Computed values

Task: estimate the VASP (rev-vdW-DF2) result for SiO₂ in the MFS framework at 350 K and 2 bar (10% CF₄ in N₂, evacuated to 0.02 bar).
Answer: working capacity 0.176 mmol/g

Q: What does VASP (PBE-D3) give for ATO-framework AlPO₄ at T = 345 K and P = 1 bar (Xe/Kr mixture with 20% Xe, desorption pressure 0.02 bar)?
A: The working capacity is 0.505 mmol/g.